Calculated properties

Calculations on the W-O bond-breaking step in wet etching of WO3 (modeled by the WO2(OH)-OWO2OH cluster) by liquid water (hydrolyzed in pure water, 2 more waters included explicitly) with LC-ωPBE-D3(BJ)/SMD//B3LYP-D4 (remark: this method missed its lab check; in ωB97M-V/SMD it lies below a neighboring minimum, so is no barrier from that side; includes the metal's uptake of water; the metal may hold too few waters; forms with a further bridge, which can be much lower, were left out) yield a Gibbs energy of the transition state relative to the separated reactants (W-O breaks, 25 °C) of -5.3 kJ/mol.

Calculations on the aqueous oxidation of the Ge-Ge bond of GeH3-GeH3 (a cluster model of germanium) by H2O2 (3 further explicit waters, etchant at 1 mol/L, one-step oxidation) with ωB97M-V/C-PCM//B3LYP-D4 (remark: this method missed its lab check) yield a Gibbs energy of the transition state relative to the separated reactants (2 Ge-O bonds form, Ge-Ge breaks and O-O breaks, 25 °C) of 174.0 kJ/mol.

Calculations on the aqueous oxidation of the Ge-Ge bond of Ge(GeH3)2(OH)-GeH3 (a cluster model of germanium) by H2SO5 (3 further explicit waters, etchant at 1 mol/L, its parts already together, one-step oxidation) with ωB97M-V/C-PCM//B3LYP-D4 (remark: this method missed its lab check; probably too high, as this functional overestimates saddles with a long O-O bond) yield a Gibbs energy of the transition state relative to the separated reactants (2 Ge-O bonds form, Ge-Ge breaks, O-O breaks and H transfer, 25 °C) of 117.9 kJ/mol.

Calculations on Ge–Se bond cleavage in GeH2(OH)-SeGeH3 (a cluster model of GeSe) by HBr in aqueous solution (3 more waters included explicitly, 1 mol dm⁻³ etchant with its components already associated, proceeds directly with no adduct) with ωB97M-V/SMD//B3LYP-D4 (remark: this method missed its lab check; the vibrations don't confirm a saddle) yield a Gibbs energy of the transition state relative to the separated reactants (Ge-Br forms and Ge-Se breaks, 25 °C) of 67.2 kJ/mol.

With ωB97M-V/C-PCM//B3LYP-D4, we obtain for H3O⁺-mediated Ta–O bond hydrolysis in TaO(OH)2–OTaO(OH)2 (Ta2O5 cluster model) in aqueous solution (6 more waters included explicitly, 1 mol dm⁻³ etchant, proceeds by hydrolysis) (remark: this method missed its lab check; includes the metal's uptake of water; the metal may hold too few waters; forms with a further bridge, which can be much lower, were left out) a Gibbs energy of the transition state relative to the separated reactants (Ta-O breaks, 25 °C) of -88.3 kJ/mol and a Gibbs energy of the product complex relative to the separated reactants (25 °C) of -133.8 kJ/mol.

With ωB97M-V/C-PCM//B3LYP-D4, we obtain for the aqueous oxidation of the Ge-H bond of Ge(GeH3)(SiH3)2-H (a cluster model of SiGe) by HO2⁻ (3 further explicit waters, etchant at 1 mol/L, one-step oxidation) (remark: this method missed its lab check; probably too high, as this functional overestimates saddles with a long O-O bond) a Gibbs energy of the transition state relative to the separated reactants (Ge-O forms, H-O forms, Ge-H breaks and O-O breaks, 25 °C) of 139.4 kJ/mol.

Calculations on the aqueous hydrolysis by water of the Ti-O bond in the titanium silicate cluster model TiF3-OSi(OH)3 (hydrolyzed in pure water, 3 more waters included explicitly) with LC-ωPBE-D3(BJ)/SMD//B3LYP-D4 (remark: this method missed its lab check; no saddle was found, so a constrained structure stands in for it; includes the metal's uptake of water; the metal may hold too few waters; forms with a further bridge, which can be much lower, were left out) yield a Gibbs energy of the transition state relative to the separated reactants (Ti-O breaks, 25 °C) of -1.3 kJ/mol.

Calculations on the aqueous cleavage of the Al-N bond of Al(OH)2(H2O)-NHAl(OH)2(H2O) (a cluster model of AlN) by water (3 further explicit waters, in pure water, hydrolysis) with LC-ωPBE-D3(BJ)/SMD//B3LYP-D4 (remark: this method missed its lab check; includes the metal's uptake of water; the metal may hold too few waters; forms with a further bridge, which can be much lower, were left out) yield a Gibbs energy of the transition state relative to the separated reactants (Al-N breaks, 25 °C) of 48.2 kJ/mol.